Calculated properties

Compound	Space group	System	Functional	Remark	Result
reaction TiCpCl3(g) + 11/6 (CH3)2NNH2(g) → TiN(s) + CpH(g) + 11/6 CH3NCH2(g) + 1/6 N2(g) + 3 HCl(g) + 1/2 NH3(g)	-	-	RPBE//rev-vdW-DF2	this method missed its lab check, putting depositions too far uphill	electronic reaction energy 1.35 eV; reaction free energy with each gas at 1 bar (200 °C) -1.71 eV; reaction free energy with each gas at 1 bar (300 °C) -2.23 eV; reaction free energy with each gas at 1 bar (400 °C) -2.76 eV
alpha-Al2O3	R-3c, rhombohedral	Ga_Al–Vac_O center, charge -1, spin 1/2, about C1 symmetry, nucleus: O with 3 Al at 1.82 to 1.91 Å and 1 Ga at 2.18 Å, 2.18 Å from the atom with the most spin	r²SCAN on HSE06 geometries	in a test radical the isotropic part was over 25% off the all-electron value	isotropic ¹⁷O hyperfine coupling a -43.9 MHz; axial ¹⁷O hyperfine coupling b (A∥ = a + 2b) -3.76 MHz
Mo_Cu substitutional defect at the (112) symmetric [1-10]-tilt grain boundary in θ-CuAl2	-	solute coverage of one atom per 0.83 nm²	PBEsol	not checked against measurements; the fracture surfaces are metastable	Rice-Wang change in the work of separation per solute atom (negative if embrittling) (solute left where the cleavage finds it) 0.98 eV
gas-phase dissociative electron attachment e⁻ + MnCp(CO)(SMe2) → MnCp(CO)⁻ + Me2S	-	-	B2GP-PLYP-D3(BJ)//ωB97X-D3(BJ)	not checked against measurements; spin-contaminated	thermochemical threshold energy at 0 K 0.32 eV
initially bare NbN (100) (7.7 nm⁻² N → O)	-	removal of one surface atom as NO(g), periodic surface cell, 0.78 nm² in area	rev-vdW-DF2//r²SCAN+rVV10	not checked against measurements; a rebuilt layer, which a real surface needn't reach; an upper bound	removal energy (at the easiest site found, with any ligands taken from the surface) 8.98 eV
4H-SiC	P6_3mc, hexagonal	point defect La_C, 4H, La substituting for C(h) in an off-center geometry, charge +2, 1 unpaired electron, [La_C] = 1e20 cm⁻³, free-carrier scattering not included	r²SCAN + T-matrix and Boltzmann transport	this method missed its lab check on dopants that give free carriers; leaves out scattering by the defect's spin or reorientation	mean phonon-defect scattering rate from the mass change alone (2 THz) 2.0 ns⁻¹; mean phonon-defect scattering rate from the mass change alone (3 THz) 18 ns⁻¹; mean phonon-defect scattering rate from the mass change alone (4 THz) 170 ns⁻¹; mean phonon-defect scattering rate from the mass change alone (6 THz) 230 ns⁻¹; mean phonon-defect scattering rate from the mass change alone (8 THz) 72 ns⁻¹; mean phonon-defect scattering rate from the mass change alone (12 THz) 77 ns⁻¹
the reaction Rh(EtCp)(cod)* → Rh(EtCp)* + cod* on Rh(211)	-	cod: 1,5-cyclooctadiene	harmonic transition-state theory on rev-vdW-DF2	this method missed its lab check on barriers; the barrier may be far too high, as the path may not begin at the reactant's lowest pose; DFT didn't follow the whole path	log10 of the reaction probability per collision from the gas (300 °C) 0.0
H/Al(111) at a coverage of 1.2 atoms/nm²	-	recoil ejection of AlH from the surface, kick along the outward normal to the group AlH as a whole, which has 9 Al-Al and 2 H-Al bonds to the surface and whose Al lies 0.86 Å below the highest atom, 0.83 nm² cell at 0 K, one trajectory after a recoil of 4.734 eV	r²SCAN molecular dynamics	-	gain in potential energy (at 9.24 fs) 0.34 eV; gain in potential energy (at 19.11 fs) 0.80 eV; gain in potential energy (at 29.6 fs) 1.16 eV; gain in potential energy (at 40.8 fs) 1.68 eV; gain in potential energy (at 52.83 fs) 2.15 eV; gain in potential energy (at 65.39 fs) 2.86 eV
bixbyite In2O3	Ia-3, cubic	Sn_In–O_i center, most stable geometry for each charge state	r2SCAN	not checked against measurements	lowest principal value of the elastic dipole (positive if it expands the crystal) (charge -1, Fermi level at the valence band top) 1.6 eV; middle principal value of the elastic dipole (positive if it expands the crystal) (charge -1, Fermi level at the valence band top) 7.4 eV; highest principal value of the elastic dipole (positive if it expands the crystal) (charge -1, Fermi level at the valence band top) 8.5 eV
gaseous Cr(C6H6FN)(CO)3 (C6H6FN has SMILES Nc1ccc(F)cc1)	-	from the crystal with space group Pnma, 4 formula units per primitive cell	rev-vdW-DF2	-	dipole moment 6.47 D; mean Cr-C bond length 2.094 Å
Al_Si near the interface of the SiO2-capped polar faces of Al0.25Ga0.75N	-	N-face (000-1) Al0.25Ga0.75N/a-SiO2 interface 2, site 5.7 Å into the SiO2, bonded to 4 O	r2SCAN	one site in one model; includes a wider rearrangement of the stack; involves a charge at which the stack's own anions bond to each other; not converged with the cell's size; the same calculation in HSE06 missed its lab check	effective correlation energy U (charge +1) -0.69 eV
gaseous Te(NH2)2	-	name: diamidotellurium	binary-encounter-Bethe (BEB) theory on G0W0 levels//ωB97X-D3(BJ)	not checked against measurements	electron-impact ionization rate coefficient (Maxwellian electrons, kT = 2 eV) 8.3e-16 m³/s; electron-impact ionization rate coefficient (Maxwellian electrons, kT = 3 eV) 4.8e-15 m³/s; electron-impact ionization rate coefficient (Maxwellian electrons, kT = 5 eV) 2.4e-14 m³/s; electron-impact ionization rate coefficient (Maxwellian electrons, kT = 10 eV) 9.7e-14 m³/s
polar orthorhombic (Pca21) ZrO2 with Ge on 3.12% of the cation sites and Ti on 3.12% of the cation sites	-	stress-free, one quasi-random Zr30GeTiO64 cell, uniform polarization reversal with the polar and spacer layers swapping roles	PBEsol	not checked against measurements	switching barrier 26.2 meV per formula unit; energy of the reversed state relative to the start, with the dopants left in place -0.5 meV per formula unit; spontaneous polarization (half the charge switched along c) 49.1 μC/cm²
OH on clean tetragonal SrTiO3(001) with an outermost TiO2 layer	-	molecularly adsorbed at 0.83 per nm²	rev-vdW-DF2//r²SCAN+rVV10	not checked against measurements; a self-trapped state could be lower; the gap nearly closes, so it's sensitive to the cell and method; the real surface's reconstruction is left out	adsorption energy (negative if bound) -2.39 eV
α-In2Se3-type AlGaSeTe2 monolayer, atomic planes Te/Al/Se/Ga/Te from bottom to top	-	reversed form, fourfold metal above, in the cell of the polar form with fourfold metal below	PBEsol	not checked against measurements; the polar form is unstable	electrostatic potential step (vacuum above minus below) 1.336 V
F-precovered Mo(321) (10.8 F per nm²) with adsorbed COOH	-	slab area 1.11 × 10⁻¹⁴ cm² per cell	rev-vdW-DF2	this method missed its lab check on clean surfaces; the layer rearranges into a higher form than its reference, and a lower one may exist	formation energy (against H2O(g), CH4(g) and H2(g)) 1.55 eV; change in adsorption energy from the clean surface (positive if weaker) 1.17 eV
β-Ga2O3	-	point defect P_O, 3-fold Ga-coordinated O site, mean distance 1.91 Å, total magnetic moment 1 μB for q = +2 and 0 μB for q = +1, metastable configuration for q = +1	r2SCAN	one charge is never the lowest (negative U); the host also self-traps holes; such energies were too low in their lab check	vertical emission energy if radiative (hole capture at charge +1) 0.30 eV; vertical photoionization energy (hole release from charge +2) 2.44 eV
monoclinic ZrO2	P21/c	N on O's site next to Nb on Zr's site, in its lowest form at each charge	DD-r²SCAN	not checked against measurements	lowest principal value of the elastic dipole (positive if it expands the crystal) (charge 0) -6.3 eV; middle principal value of the elastic dipole (positive if it expands the crystal) (charge 0) -3.5 eV; highest principal value of the elastic dipole (positive if it expands the crystal) (charge 0) -1.9 eV
F-terminated Si(111) (one F per top Si atom) with 10.4 F per nm² additionally adsorbed	-	reaction HF(g) → F(surface) + 1/2 H2(g), periodic surface cell, 1.15 nm² in area	rev-vdW-DF2//r²SCAN+rVV10	r2SCAN+rVV10 missed its lab check on metals; a rebuilt layer, which a real surface needn't reach	mean reaction energy (from zero up to this coverage) -1.13 eV
(10-10)-oriented AlN whose outermost Al atoms each carry one OH and whose outermost N atoms each carry one H	-	Cl atom (bonded to B; accepting an H bond from O; one of 3 alike) of intact adsorbed BCl3, θ = 1.08 nm⁻²	r²SCAN ΔSCF on r²SCAN+rVV10 geometries	its lab check passed, but had no case like this; the surface is metastable, as it has a lower form; a bond of the surface opens	core-level Cl 2p3/2 binding energy (from the vacuum level of the adsorbate-free surface, calibrated to one measured line) 203.37 eV
cubic AlRu	Pm-3m, cubic	randomly distributed substitutional Mg on Ru sites, 6% of Ru sites, equivalent to 2.8 per 100 total lattice sites, no thermal vibrations, isotropic average	r²SCAN + Kubo-Greenwood on PBEsol geometries	-	residual resistivity 23.2 μΩ cm; residual resistivity per defect concentration 8.2 μΩ cm per % of sites
2-atom Al nanocluster on a single-layer 1T-SnS2 nanosheet	-	most stable horizontal arrangement	r²SCAN+rVV10	-	shortest Al-Al distance within the cluster 2.70 Å; shortest distance to a surface S atom 2.33 Å; net Bader charge on the cluster 2.47 e; net Hirshfeld spin moment on the cluster 0.0 μB; adhesion energy against the free cluster frozen in this shape (positive if bound) 3.39 eV
bare monoclinic WO3(001)	-	reaction HfCl4 → HfCl3* + Cl* (dissociative adsorption), slab model with a 1.08 nm² lateral cell	RPBE//r²SCAN+rVV10	not checked against measurements	adsorption energy before reaction (negative if bound) 0.24 eV; reaction energy (from the separated reactants to the product) 1.21 eV
amorphous GaZnO_x (Ga/Zn = 1/1)	-	Ga atom (bonded to 5 O at 1.89 to 2.10 Å), quenched structure 4, no defects	r²SCAN with semicore states	such values missed their lab check; a learned potential made the glass	quadrupole coupling C_Q of ⁷¹Ga -22.1 MHz
interstitial hydrogen near the interface between amorphous HfO2 and monolayer WS2	-	ML WS2, d = 0.4 Å from interface 1, coordinated by 1 O for q = +1 and by 1 Hf for q = -1	HSE06+D3(BJ)	one site in one model; shallow levels aren't counted	stable charge across the gap of monolayer WS2 1 e
amorphous In-Ga-Zn-O (In:Ga:Zn = 5:1:3)	-	O atom (bonded to 1 In, 1 Ga and 2 Zn at 1.88 to 2.25 Å), quenched structure 6, no defects	LAK on r²SCAN geometries	such values missed their lab check; a learned potential made the glass	quadrupole coupling C_Q of ¹⁷O -2.57 MHz
polar orthorhombic (Pca21) ZrO2 with Sr on 6.25% of the cation sites and compensating vacancies on 3.12% of the O sites	-	(111) film at -2% biaxial strain, one quasi-random Zr30Sr2O62 cell, lowest unconstrained path found for polarization reversal in 32 formula units	HSE06 on r²SCAN+rVV10 geometries	-	theoretical band gap (at the transition state) 5.08 eV
amorphous GaZnO_x (Ga/Zn = 1/2)	-	O atom (bonded to 4 Zn; 3.13 Å from the defect) at interstitial H (charge -1; as a hydroxyl; nearest metals Zn at 2.3 Å, Zn at 2.4 Å, Zn at 2.4 Å, Zn at 2.7 Å and Ga at 2.9 Å)	r2SCAN	not checked against measurements; a learned potential made the glass; it may ionize in a larger cell; metals trap two of the electrons, and in HSE06 such forms are almost never as stable as charge +1; includes a lasting rearrangement of the glass; without the cell's charged background, about 0.2 eV higher per unit of positive charge; with the core hole its sign may differ	initial-state O 1s binding-energy shift (relative to its element's mean in the defect-free film) -0.44 eV; initial-state O 1s binding-energy shift (relative to the same atom without the defect) -0.24 eV
amorphous In-Ga-Zn oxide (In:Ga:Zn = 1:2:1)	-	O atom (bonded to 3 In; 1.58 Å from the defect) at interstitial H (charge +1; as a hydroxyl; nearest metals Ga at 2.3 Å, Ga at 2.6 Å, In at 2.7 Å, Ga at 2.8 Å and In at 3.0 Å)	r2SCAN	such values missed their lab check; a learned potential made the glass; the sign means little, as η is near 1	quadrupole coupling C_Q of ¹⁷O 2.46 MHz; field-gradient asymmetry η 0.99
β-Si3N4(0001) with NH2 and NH coverages of 6.0 and 6.0 nm⁻²	-	etch step (*N)2(*NH)HfF + HCl(g) → (*N)2HfClF···*NH2 (HCl adding across the Hf-N back bond (to *NH); Hf in place of the reacting Si atom; the site also has a dative bond to *NH), simulation box with 1.50 nm² in-plane area	RPBE//r²SCAN+rVV10	not checked against measurements	reaction energy (from the separated reactants to the product) -0.69 eV
N_O point defect close to the interface of amorphous Al2O3 on amorphous InGaZnO4	-	at a depth of 2.6 Å in amorphous Al2O3 from interface 2, 2-fold coordinated by Al	HISS	one site in one model; a metastable level in HSE06; includes a wider rearrangement of the stack; not converged with the cell's size; an unsure charge correction; its depth differs with its charge; the same calculation in HSE06 missed its lab check	transition level above valence band of amorphous InGaZnO4 (+4/+3) 3.40 eV
polar orthorhombic (Pca21) ZrO2 with N on 3.12% of the anion sites and compensating vacancies on 1.56% of the O sites	-	(001) film at +2% biaxial strain, Zr32O61N2 cell, uniform polarization reversal with oxygen crossing the cation planes, through Pbcm	LDA	not checked against measurements	switching barrier 147.7 meV per formula unit; energy of the reversed state relative to the start, with the dopants left in place 16.5 meV per formula unit; spontaneous polarization (half the charge switched along c) 67.3 μC/cm²